Computed values

B3LYP-D4/C-PCM with no outer waters predicts that aqueous [PbBr(H2O)4]⁺ (roughly square pyramidal, singlet) has a Pb–Br bond length of 2.899 Å, a min. Pb–water bond length of 2.533 Å and a longest Pb–O(aqua) distance of 2.724 Å.